First-principles data

| Compound | Symmetry | Case | Theory | Remark | Result |
|---|---|---|---|---|---|
| Ru₃CoNi₂Al₆ intermetallic | Amm2 | Pd-for-Ru substitution (next to 8 Al, 2 Co, 1 Ni and 3 Ru), 1 in 6 | vdW-DF3-opt2 | - | mean density of states in a window of roughly ±0.4 eV centred on E_F 0.384 states/eV per atom |
| Hf₄Mn₃Ir intermetallic | Pmmm | - | r²SCAN | - | mean density of states in a window of roughly ±0.4 eV centred on E_F 0.757 states/eV per atom; spin polarization ratio near the Fermi energy -69.00 %; maximum site-projected spin moment 0.961 Bohr magnetons |
| Zr₃Pd₂In intermetallic | P4/mmm | - | MS-PBEl | - | mean density of states in a window of roughly ±0.4 eV centred on E_F 0.876 states/eV per atom |
| ZrTiSe3Te | Pm | As substituting for Te (next to 2 Ti and 1 Zr), 1 in 4 | HSE06+D3(BJ) | - | mean density of states in a window of roughly ±0.4 eV centred on E_F 0.167 states/eV per atom |
| manganese cobalt aluminum boride (Mn₂CoAl₂B₂) | Cmmm | Cu-for-Co substitution, 1 in 5 | r²SCAN | doubtful | mean density of states in a window of roughly ±0.4 eV centred on E_F 0.355 states/eV per atom; spin polarization ratio near the Fermi energy 27.25 %; cell spin magnetic moment 5.279 Bohr magnetons; maximum site-projected spin moment 0.853 Bohr magnetons |
| gamma-MoC | P-6m2 | - | SOGGA | - | mean density of states in a window of roughly ±0.4 eV centred on E_F 0.227 states/eV per atom |
| scandium rhodium gallium silicide (Sc₃RhGa₃Si₂) | P31m | Zr-for-Sc substitution, 1 in 9 | SOGGA | - | mean density of states in a window of roughly ±0.4 eV centred on E_F 0.365 states/eV per atom |
| TaIr₈Al₂₇ intermetallic | Cm | close pair | GGA-PBEsol | - | mean density of states in a window of roughly ±0.4 eV centred on E_F 0.206 states/eV per atom |
| TiSi₂NbC₄ | P3m1 | neutral Ti vacancy, 32-atom cell | HSE | - | mean density of states in a window of roughly ±0.4 eV centred on E_F 0.266 states/eV per atom |
| HfTa5C5 | C2/m | neutral N interstitial, 33-atom cell | r²SCAN | - | mean density of states in a window of roughly ±0.4 eV centred on E_F 0.292 states/eV per atom |
| Mo₂Re₂S₅Te₃ | Pm | O-for-S substitution (site 4 of 5), 1 in 10 | rVV10 | - | mean density of states in a window of roughly ±0.4 eV centred on E_F 0.475 states/eV per atom |
| lithium copper arsenide (Li₂CuAs) | P-3m1 | neutral Li vacancy (site 2 of 2), 32-atom cell | OFR2 | - | mean density of states in a window of roughly ±0.4 eV centred on E_F 0.097 states/eV per atom |